## tetragonal Ir3Mn (I4/mmm)
r²SCAN results
average volume per atom: 13.9 Å^3/atom

## Y2NiPt (Amm2)
r²SCAN results
shear modulus μ: 26.0 GPa
modulus of elasticity in tension: 71.4 GPa
Poisson's ratio: 0.37
mass density: 8.44 g/cm3
bulk modulus −V(∂P/∂V): 93.8 GPa
universal anisotropic index: 1.6

## triclinic SrCaZr8P12O48 (P-1)
r²SCAN results
hole effective mass mh* at 7° from [010]: 25 mₑ
valence-band hole effective mass at an angle of 14° to the reciprocal axis a*: 26 mₑ
hole effective mass at 17 degrees from the crystallographic c direction: 30 mₑ

## Sc2TaRu3 (Cmmm)
r²SCAN results
λ at the reflectance dip: 480 nm
dip reflectance: 49 %

## trigonal SnLaSbO6 (P312)
r²SCAN results
shear modulus μ: 57.9 GPa
modulus of elasticity in tension: 153 GPa
Poisson's ratio: 0.32
mass density: 6.13 g/cm3
bulk modulus −V(∂P/∂V): 134 GPa
universal anisotropic index: 0.72

## Sr3In9Ga2 (Immm)
r²SCAN results
average Bader charge of Sr: 1.35 e
average Bader charge of In: -0.37 e
average Bader charge of Ga: -0.38 e

## LaCm2N3 (C2/m)
r²SCAN results
net magnetisation: 14 μB per formula unit
net magnetization: 1.62 T
spin polarisation P(EF): 81 %

## orthorhombic Sc2SrSe4 (Pnma)
r²SCAN+rVV10 results
elastic modulus c11: 110 GPa
elastic modulus c12: 34.3 GPa
elastic modulus c13: 41.7 GPa
elastic modulus c22: 120 GPa
elastic modulus c23: 43.9 GPa
elastic modulus c33: 118 GPa

## tetragonal HfCuF6 (I4/mmm)
r²SCAN+U results
calculated energy band gap: 3.06 eV

## orthorhombic GaInMg (Amm2)
r²SCAN results
CIELAB lightness L*: 94
a* coordinate in CIELAB color space: 1
CIE 1976 b* coordinate: 0.00
CIELAB chroma C*: 1

## monoclinic RuY2Ge2 (C2/m)
r²SCAN results
elastic modulus c44: 58.6 GPa
elastic modulus c55: 52.0 GPa
elastic modulus c66: 72.9 GPa
elastic modulus c15: -8.7 GPa
elastic modulus c25: 1.3 GPa
elastic modulus c35: 12.6 GPa

## CsCdBr3 (P63/mmc)
r²SCAN+rVV10 results
bulk modulus K: 18 GPa

## Y6AlTe5 (C2/m)
r²SCAN+rVV10 results
number of electrons in occupied 5p states per Te atom: 4.5
centroid of the occupied Te 5p PDOS (EF = 0): -4.30 eV

## cubic CuRbH2 (Fd-3m)
r²SCAN results
me*: 0.26 mₑ

## orthorhombic ordered SrGa0.75Al0.25 (Pmm2)
r²SCAN results
free-carrier plasma frequency: 2.82 eV
rms Fermi velocity ⟨v_F²⟩^(1/2): 3.53 ×10⁵ m/s
ρ·λ: 23.7 ×10⁻¹⁶ Ω m²
lowest free-carrier plasma energy: 1.93 eV
ωp,max: 3.45 eV
electrical resistivity times electron mean free path (ρ·λ) for transport along the best axis: 15.7 ×10⁻¹⁶ Ω m²

## Cr(NH3)2F3 (C2/m)
r²SCAN+U+rVV10 results
net magnetic moment μ: 0.00 μB/atom